Simulation summary

- Al$_{7}$BN$_{8}$ [Cm], Mo interstitial, chemically ordered alloy: r²SCAN (remark: the spin is unsure; a lower state may be missing) unpaired electrons (charge -2) 2, unpaired electrons (charge -3) 3, local moment on the Mo atom (charge +5, in its PAW sphere) 0.77 μB, local moment on the Mo atom (charge +3, in its PAW sphere) 0.67 μB, local moment on the Mo atom (charge +2, in its PAW sphere) 1.25 μB, local moment on the Mo atom (charge +1, in its PAW sphere) 0.63 μB